| compound | system | theory | remark | thermodynamically stable charge state at EF = E_CBM in Si0.75Ge0.25 [e] |
|---|---|---|---|---|
| V_Si near the interface of HfO2-capped SiO2 on Si0.75Ge0.25(001) strained to Si | 7.3 Å into the Si0.75Ge0.25 from interface 1, the upper (001) face of Si0.75Ge0.25 against SiO2, at a site bonded to 2 Ge + 2 Si | HISS | one site in one model; shallow levels aren't counted; a nearby site is lower; a lower state of another sort isn't counted | -2 |